Calculated properties

4H-silicon carbide, Ta incorporated on the C sublattice (Ta(C)), 4H polytype, quasi-cubic (k) C site, charge +1, Ta relaxed off the site, no free-carrier scattering, 1e20 defects/cm³, averaged over directions
functional: HSE06 (partly with r²SCAN force constants) + T-matrix and Boltzmann transport
remark: the same calculation in r2SCAN missed its lab check on dopants that give free carriers; from a small supercell, whose images affect the defect strongly
phonon thermal conductivity at room temperature with the defect's mass mismatch but unchanged force constants: 139 W m⁻¹ K⁻¹